First-principles data

transition-state theory on rev-vdW-DF2//r2SCAN+rVV10 run on a-Al2O3 (7.2 OH/nm²), reaction FC6H4NH2 → C6H5FN* + H* (by N-H scission), 1.11 nm² surface unit cell, gas-phase pressure of 10 Pa (remark: this method missed its lab check on sticking probabilities; one patch of a glass that a learned potential made; the product can fall back, so it assumes a further step that takes 1 s; the slab has a lower form; with estimated vibrations) finished: lg(r_net / s⁻¹) per site, competing pathways excluded, T = 150 °C = -10.0, lg(r_net / s⁻¹) per site, competing pathways excluded, T = 250 °C = -10.8, lg(r_net / s⁻¹) per site, competing pathways excluded, T = 350 °C = -11.5, lg(r_net / s⁻¹) per site, competing pathways excluded, T = 450 °C = -11.9
r²SCAN run on monoclinic hafnium dioxide, interstitial F atom (F_i), charge state -1 (remark: such values missed their lab check) finished: initial-state O 1s ΔBE referenced to the defect-free host (1 atom, distance to defect center 2.3 Å, algebraic minimum over 2 nonequivalent sites at that distance) = -0.59 eV, O 1s BE shift vs. defect-free bulk in the initial-state approximation (single atom 2.3 Å from the defect centre, higher-valued of 2 environments at this distance) = -0.44 eV, O 1s core-electron binding energy shift ΔCEBE referenced to defect-free bulk (initial-state model, mean of 2 atoms at a distance of 2.4 Å from the defect centre) = -0.34 eV, initial-state chemical shift of the oxygen 1s binding energy for one atom 2.5 Å from the centre of the defect, referenced to the perfect lattice = -0.37 eV, initial-state chemical shift of the oxygen 1s binding energy for one atom 2.6 Å from the centre of the defect, referenced to the perfect lattice = -0.15 eV, initial-state chemical shift of the oxygen 1s binding energy for one atom 2.8 Å from the centre of the defect, referenced to the perfect lattice = -0.22 eV
r2SCAN+rVV10 run on pristine Ru(0001), (1-ethyl-1,4-cyclohexadiene)(ethylbenzene)ruthenium adsorbed on a full inhibitor layer of 3-hexyne (bound by hexyne → C6H9* + ½ H2; 3.2 per nm²), lateral cell area: 1.57 nm² finished: shortest H···H distance between the molecule and an inhibitor = 2.05 Å, vertical position of the precursor's Ru atom relative to the topmost non-hydrogen atom of the unperturbed layer, positive above = 2.9 Å, total Bader charge of the adsorbed molecule = 0.01 e
RPBE//rev-vdW-DF2 run on the reaction SiCl2F2* → SiClF2* + Cl* on Si-terminated CoSi2(111) finished: ETS − E(gas-phase reactant) = 1.48 eV
ωB97X-D3(BJ) run on gas-phase reaction Ru(chd)(CO)2 + HOSiH2OSiH2OH → RuH(OSiH2OSiH2OH)(chd)(CO)2, second reactant: a molecular model of a pair of neighbouring silanols; surface modeled: silica; chd: 1,3-cyclohexadiene (remark: the new group bends back onto the metal, which a surface may not allow) finished: charge on the ruthenium centre in the product by Hirshfeld partitioning = 0.35 e
r2SCAN+rVV10 run on polar orthorhombic (Pca21) Hf0.5Zr0.5O2 with Ca on 3.12% of the cation sites and compensating vacancies on 1.56% of the O sites, (001) film at 0% biaxial strain, one quasi-random Zr16Hf15CaO63 cell, uniform polarization reversal with oxygen crossing the cation planes, through Pbcm finished: average anion displacement relative to the cations = 0.701 Å, average dynamical charge per anion along the switching path = -2.01 e
PBEsol + Boltzmann transport with a constant mean free path run on GeSbZr (P4/nmm), r2SCAN-relaxed structure (remark: the same calculation in r2SCAN missed its lab check; so anisotropic that a polycrystal's value can lie far from the mean) finished: apparent Hall density at T = 295 K based on the magnitude of the average RH = 1.67 ×10²² cm⁻³, Hall mobility at 295 K normalized to a 1 nm mean free path = 2.02 cm² V⁻¹ s⁻¹
r2SCAN on r2SCAN+rVV10 geometries run on Ir(111) surface with a 1/4 ML (2×2) oxygen overlayer in fcc hollow sites, Ru atom (in C5H5Ru; bonded to 5 C, and to O and 3 Ir of the surface) of the adsorbed product of the step RuCp2 → Ru(C5H5)* + C5H5*, θ = 0.98 nm⁻² (remark: the product may have lower forms) finished: net Bader charge of the ruthenium atom in the ground state = 0.69 e, Bader charge of Ru with the core hole (hole charge included) = 0.36 e, core-hole-induced increase in the adsorbate's Bader electron count (overestimates CT) = 1.15
ωB97X-D3(BJ) run on gaseous Mo(tBu)Cl5⁻, doublet, rearranged, anion of: (tert-butyl)pentachloromolybdenum (remark: lacks the spin-orbit correction) finished: shortest molybdenum–chlorine distance = 2.327 Å
transition-state theory on r2SCAN+rVV10 run on MgSiO3 (amorphous), reaction Si-O + HF → Si-F + H-O of one molecule with one Si-O bond, one site chosen for a low-lying TS, bond length 1.59 Å, attacked Si neighbors: 4 O, leaving O neighbors: 1 Si + 2 Mg, angles to the bond: 90°, 135° (remark: not checked against measurements; a learned potential made the glass; other bonds change too; the search is unsure in glasses with a metal; the highest of 2 saddles; includes the molecule's move from another atom, where it may react more easily; the attacked bond doesn't fully break; no tunnelling or back reaction) finished: log10 rate coefficient (s⁻¹, molecule already at the bond, 400 °C) = 6.4, log10 rate coefficient (s⁻¹, molecule already at the bond, 900 °C) = 9.1
HSE run on baddeleyite (zirconium oxide), Re substituting for Zr (ReZr), ground-state structure at each charge state q (remark: the supercell may bias an open shell's anisotropy; not checked against measurements) finished: minimum principal component of the elastic dipole tensor, charge state +2, Fermi level at the valence band maximum (positive for expansion) = -12.9 eV, P2 (principal elastic dipole components ordered P1 ≤ P2 ≤ P3, positive = expansive), q = +2, EF = E_VBM = -6.1 eV, maximum principal elastic dipole, charge +2, EF − E_VBM = 0 (positive for expansion) = -1.3 eV
rev-vdW-DF2//r2SCAN+rVV10 run on AlMe3 adsorbed on bare rutile TiO2(110), coverage 0.87 per nm², reacted: split into AlCH3 (on O) and C2H6 (unbound), 2 Al-C bonds opened and 1 C-C bond formed (remark: not checked against measurements; depends on the slab's thickness; counts from the monomer, though the vapour can be largely dimers; other products may be lower) finished: reactive adsorption energy relative to the gas-phase molecule (negative = exothermic) = -3.25 eV
rev-vdW-DF2 on r2SCAN+rVV10 geometries run on AlN (amorphous), reaction Al-N + HCl → Al-Cl + H-N of one molecule with one Al-N bond, one typical site: 1.92 Å bond, attacked Al with 4 N neighbors, leaving N with 4 Al neighbors, angles to the bond 102°, 106° and 124° (remark: the same calculation in r2SCAN+rVV10 missed its lab check on reaction energies; a learned potential made the glass; other bonds change too; the search is unsure in glasses with a metal; the molecule falls apart with no barrier) finished: energy change on reaction, starting from the free gas and the gas-free glass (negative when favoured) = 2.52 eV
r²SCAN run on c-boron nitride, Ti substituting for B (TiB), charge state +1 (remark: such values missed their lab check) finished: N 1s core-electron binding energy shift ΔCEBE referenced to defect-free bulk (initial-state model, mean of 4 atoms at a distance of 1.8 Å from the defect centre) = 0.53 eV, initial-state chemical shift of the nitrogen 1s binding energy for one atom 3.0 Å from the centre of the defect, referenced to the perfect lattice = 0.76 eV
r2SCAN+rVV10 run on initially bare bixbyite In2O3(111), after adsorbing 2.3 H per nm², 1.78 nm² cell (remark: electrons probably enter the slab's conduction band, so it's sensitive to the cell and method) finished: number of broken back bonds per cell = 0.0
ωB97X-D3(BJ) run on gaseous HfF4(NCMe)⁻, doublet, anion of: (acetonitrile)tetrafluorohafnium finished: most positive spin population of an individual fluorine atom from Hirshfeld analysis = 0.01, Hirshfeld spin population on the acetonitrile ligand = 0.90
binary-encounter-Bethe (BEB) theory on Hartree-Fock orbitals with an ωB97M-V threshold run on gaseous c-C4H3F5, name: 1,1,2,2,3-pentafluorocyclobutane (remark: not checked against measurements) finished: electron-impact ionization rate constant (Maxwellian EEDF, Te = 2 eV) = 3.8e-17 m³/s, electron-impact ionization rate constant (Maxwellian EEDF, Te = 3 eV) = 5e-16 m³/s, electron-impact ionization rate constant (Maxwellian EEDF, Te = 5 eV) = 5.3e-15 m³/s, electron-impact ionization rate constant (Maxwellian EEDF, Te = 10 eV) = 4.3e-14 m³/s
GGA-PBEsol run on SrTiO3 perovskite with 1 Ti on Sr sites and 1 strontium vacancy per 4 f.u., lowest-energy config. found, stress = 0, SG P1, pseudocubic a ≤ b ≤ c (remark: the same calculation in PBEsol on the r2SCAN+rVV10 structure missed its lab check) finished: clamped-ion permittivity ε∞,a = 5.45, ε∞ (E ∥ b) = 5.35, optical dielectric constant along the c axis = 4.97
HSE06+rVV10 on r2SCAN+rVV10 geometries run on single Sn atom on freestanding 1T-PtSe2 monolayer with one Se vacancy in the top Se layer (remark: the same calculation in r2SCAN+rVV10 missed its lab check; may not be converged) finished: binding strength at the deepest site, measured from the isolated atom (positive if bound) = 4.21 eV, ΔETS for atom permeation, referenced to the gas-phase atom = -2.37 eV, energy change from an adatom on the pristine sheet to the most stable site = -2.61 eV, energy change from an adatom on the pristine sheet to the transition state for crossing the sheet = -0.77 eV
HSE06 ΔSCF on r2SCAN+rVV10 geometries run on clean Ge(100)-p(2×2) with buckled dimers, surface Ge atom (bonded to H and 3 Ge; 0.5 Å below the adsorbate-free surface's top heavy atom) beside reacted AsH3 (split into AsH2 (on Ge) and H (on Ge)), θ = 0.78 nm⁻² (remark: its lab check passed, but had no case like this; a 3p hole stands in for the 3d one; other products may be lower) finished: Ge 3d5/2 binding energy (referenced to the vacuum level of the adsorbate-free surface, calibrated to one measured line) = 34.05 eV, Ge 3d5/2 relative binding energy (substrate line set to zero) = 0.23 eV
r2SCAN-D4//PBE0-D3(BJ) run on the gas-phase reaction [Al(NCO)3]2 → 2 Al(NCO)3 (remark: not checked against measurements) finished: reaction enthalpy for dissociation at 298 K = 192.3 kJ mol⁻¹
RPBE ΔSCF on r2SCAN+rVV10 geometries run on bare Co(0001) surface, surface Co atom (bonded to 9 Co, and to Cl of the adsorbate; level with the adsorbate-free surface's top heavy atom; one of 3 alike) beside reacted MoO2Cl2 (split into ClMoO2 (on Co) and Cl (on Co)), θ = 1.19 nm⁻² (remark: its lab check passed, but had no case like this; other products may be lower; about the mean of a spin-split line) finished: Co 2p3/2 relative binding energy (substrate line set to zero) = -0.20 eV
r2SCAN+rVV10 run on substrate-free (010) film of beta-Ga2O3 (C2/m) made up of 5 cationic layers, indices based on a 12.2 × 3.0 × 5.8 Å unit cell, bare surfaces (remark: not checked against measurements; only metastable; rough) finished: ΔE(S→T) = 3.0 eV
r²SCAN run on amorphous phase of InGaZnO4 (3 K/ps quench), O atom (bonded to 1 In, 1 Ga and 1 Zn; 3.01 Å from the defect) at interstitial H (charge -1; as H on metal; nearest metals In at 1.7 Å, Zn at 2.5 Å, Ga at 2.7 Å, Ga at 2.7 Å and Ga at 3.6 Å) (remark: not checked against measurements; a learned potential made the glass; usually not the lowest form at this charge; includes a lasting rearrangement of the glass; without the cell's charged background, about 0.2 eV higher per unit of positive charge; with the core hole its sign may differ) finished: ΔEB(O 1s, initial state) with respect to the pristine-film O average = -0.20 eV, O 1s BE shift (initial state only, same atom, defective minus pristine) = 0.01 eV
CCSD(T)//ωB97X-D3(BJ) run on AlH(OH2) + H channel of gas-phase AlH2(OH2) dissociation (remark: not checked against measurements; a structure keeps a stray imaginary mode) finished: bond dissociation energy D_0 = 2.28 eV
r2SCAN+rVV10 run on α-cristobalite SiO2(101) slab terminated by 4.9 single Si–OH groups per nm² of surface, etch step (*O)SiF3 + CH3F(g) → *OCH3 + SiF4(g) (CH3F breaking the last Si-O back bond; once the site has reacted with 2 HF), periodic slab with a lateral area of 1.63 nm² (remark: the saddle covers only a later part of the step; charges from the smooth valence density) finished: AIM atomic charge of the reacting Si at the TS geometry = 3.32 e, AIM atomic charge of the reacting O at the TS geometry = -1.49 e, AIM atomic charge of the reacting C at the TS geometry = 0.01 e, AIM atomic charge of the reacting F at the TS geometry = -0.78 e
r2SCAN with HSE06 band edges + a hydrogenic model with r2SCAN's band mass run on dizinc stannate (P4122), Si substituting for Zn (SiZn), substituting at Wyckoff site 4c with 4 O around it at a mean 1.99 Å, best-case growth environment for doping, Si at -3.68 eV and Zn at -0.48 eV versus their elemental reservoirs (remark: not checked against measurements) finished: formation energy in the +1 charge state with the Fermi level at the valence band maximum = -1.12 eV, formation energy in the 0 charge state with the Fermi level at the valence band maximum = 2.12 eV
r2SCAN+rVV10 run on monoclinic (P21/c) Hf0.5Zr0.5O2 with B on 12.5% of the cation sites and compensating vacancies on 3.12% of the O sites, stress-free, one quasi-random Hf14Zr14B4O62 cell (remark: not checked against measurements) finished: mean optical dielectric constant = 4.41
harmonic transition-state theory on rev-vdW-DF2 run on splitting of surface-bound Ta(HCl)(NH)Cl4 into surface-bound Ta(NH)Cl4 and HCl on the nitrogen-terminated (10-11) face of the epsilon phase of TaN (remark: this method missed its lab check on barriers; a lower path, on which other bonds change too, may exist; a reactant or product has no intact minimum; further bonds break past the saddle) finished: log10 of the forward rate constant in s⁻¹ at 200 °C = 6.3, log10 of the forward rate constant in s⁻¹ at 300 °C = 7.4, log10 of the forward rate constant in s⁻¹ at 400 °C = 8.2
r²SCAN run on monoclinic HfO2(001) between TaC(001) electrodes, Hf atom (bonded to 4 O at 1.88 to 2.28 Å and 1 Ta at 3.08 Å; 3.0 Å into the monoclinic HfO2(001) from the electrode's outer plane) in a stack (remark: one small model of the interface) finished: ground-state net Bader charge on the hafnium atom = 2.05 e, electron gain on the core-hole atom in bands within about 1 eV of the Fermi level = 0.05
r2SCAN+rVV10 run on B3-type Al0.67Sc0.33N:Ti with cation-site occupancies of 18.8% Ti and 6.25% compensating vacancies, zero pressure, one Al20Sc16Ti9N48 SQS finished: N effective coordination number = 3.5, mean bond distance of N to its bonded neighbours = 1.949 Å
HSE run on elemental silicon, substitutional S atom (SSi), charge +1, spin 1/2, about C3v symmetry, nucleus: Si with 4 Si at 2.35 to 2.37 Å, 2.35 Å from the atom with the most spin, mean of 9 alike finished: N↑ − N↓ in the atom's Voronoi cell = 0.009 electrons, local s-channel spin population (PAW-sphere projection) = -0.001 electrons, site-projected net spin of p character (PAW sphere) = -0.002 electrons, atomic d spin population ρd (PAW sphere) = 0.002 electrons